initially bare monoclinic HfO2(-111), then modified (O replaced by S: 5.3 per nm²), recoil ejection of HfS3 from the surface, kick along the outward normal to the group HfS3 as a whole with ligands that it shared with its neighbours, which has 3 Hf-O and 5 S-Hf bonds to the surface and whose Hf lies 1.44 Å below the highest atom, 1.31 nm² cell at 0 K, one trajectory after a recoil of 17.5 eV, the departing fragment being the kicked atoms with any ligands that hung on them, less any that have broken away by r²SCAN molecular dynamics → kinetic energy of the departing fragment along the normal (at 15.54 fs) 14.63 eV, kinetic energy of the departing fragment along the normal (at 34.06 fs) 10.02 eV, kinetic energy of the departing fragment along the normal (at 53.74 fs) 6.69 eV, kinetic energy of the departing fragment along the normal (at 77.72 fs) 4.47 eV, kinetic energy of the departing fragment along the normal (at 107.72 fs) 4.31 eV, kinetic energy of the departing fragment along the normal (at 137.72 fs) 3.26 eV